Computed values

According to r2SCAN+rVV10, the reaction B-N + HF → B-F + H-N of one molecule with one B-N bond in amorphous sp²-bonded BN (at one 1.51 Å bond picked for a low product, with the attacked B bonded to 3 N, and the leaving N to 3 B at angles of 105° and 135° to the bond, in the product) (remark: the glass is a bond-switching model; the molecule splits at another bond first) has a partial charge of the attacked boron from Bader analysis of 2.34 e, a Bader charge of the leaving nitrogen of -1.91 e, a QTAIM charge of the molecule's F atom of -0.86 e and a partial charge (Bader) on the transferred H of 0.42 e. According to RPBE on rescaled r2SCAN geometries, a free-standing 0.78 nm diameter [100] nanowire of CoSi in P213 (20 atoms per repeat, as Co10Si10, 300 K, current along the wire) (remark: not checked against measurements; functionals differ widely on its moments; another spin state competes) has a ballistic Landauer conductance at μ − EF = -0.2 eV of 2.58 G₀, a ballistic Landauer conductance at μ − EF = -0.1 eV of 1.91 G₀, a ballistic Landauer conductance at μ − EF = +0.1 eV of 2.18 G₀ and a ballistic Landauer conductance at μ − EF = +0.2 eV of 2.22 G₀. At the r2SCAN level, a phosphorus interstitial in bixbyite Sc2O3 (remark: the guest may have taken a host atom's site) shows a r_min(P–Sc), charge state q = -3 of 2.26 Å. According to ωB97M-V/SMD//B3LYP-D4, the transformation of HF plus Ge(OH)(GeH3)(SiH3)2 into GeH4 plus GeF(OH)(SiH3)2 under aqueous conditions (undissociated species, c = 1 mol/L, pure H2O as implicit solvent only) (remark: checked against only a few measurements; the continuum hydrates HF too weakly) has a change in Gibbs energy on reaction at 25 °C of -40.1 kJ mol⁻¹ and an electronic energy of reaction of -31.0 kJ mol⁻¹. According to HSE06, Cl on Se's site in free-standing monolayer SnSe (puckered) has a most stable charge state for EF at midgap of 1 e, a maximum stable charge state of 1 e and a smallest stable q (signed) of -1 e. At the r2SCAN+rVV10//rev-vdW-DF2 level, dissociation of adsorbed SiI2CH2CHCH2 into SiICH2CHCH2* and I* on Si-terminated NiSi2(111) (remark: the same calculation in rev-vdW-DF2 missed its lab check) shows a reaction barrier measured from the adsorbed reactant of 0.56 eV. According to r2SCAN+rVV10//rev-vdW-DF2, Hdmpd adsorbed on Ru(0001) (Hdmpd: 2,4-dimethyl-1,3-pentadiene) (remark: the same calculation in rev-vdW-DF2 missed its lab check) has an adsorption energy, with more negative values meaning stronger binding of -3.00 eV and a formation energy (reference species: CH4(g), H2(g)) of 4.21 eV. At the ωB97M(2)//PBE0-D3(BJ) level, the gas-phase reaction SiMe3(tBu) → SiMe3 + tBu shows a BDE at 298 K of 353.5 kJ mol⁻¹. According to ωB97M-V/C-PCM//B3LYP-D4, the aqueous cleavage of the In-O bond of [In(OH)3-OSi(OH)3]⁻ (a cluster model of a silicate of In) by HF (3 further explicit waters, etchant at 1 mol/L, a path on which the metal first binds the new group) (remark: this method missed its lab check; includes the metal's uptake of water; the metal may hold too few waters; forms with a further bridge, which can be much lower, were left out) has a ΔG of the product complex vs. separated reactants (25 °C) of -17.7 kJ mol⁻¹. At the r2SCAN level, an N dangling bond (backed by two Si) near the interface of Si3N4 on the polar faces of Al0.25Ga0.75N (3.3 Å into the amorphous Si3N4 from interface 1, the metal face, (0001), of Al0.25Ga0.75N against Si3N4) (remark: one site in one model; shallow levels aren't counted; the defect moves or rebonds away from this site) shows a stable charge state q at EF = EV (Al0.25Ga0.75N) of 0.00 e and a stable charge q at the Al0.25Ga0.75N conduction-band edge Fermi level position of -1 e. According to r2SCAN+rVV10, the etch step Cl2(g) → 2 Cl (each on 1 Si) (Cl2 breaking its Cl-Cl bond) on bare Si(100) slab with p(2×2) buckled dimer rows (surface area of 1.18 nm² per cell) (remark: not checked against measurements) has a ΔE from the separated reactants to the product of -5.37 eV and an E_rxn at the lowest-energy site found, separated reactants → product of -5.53 eV. At the optB88-vdW//r2SCAN+rVV10 level, the reaction Si2Cl6 → Si(SiCl3)Cl2* + Cl* on TiN (100), bare (A = 1.16 nm² per cell) (remark: not checked against measurements; the product is barely a minimum) shows a reaction energy to the adsorbed products, relative to the separated reactants of -2.84 eV.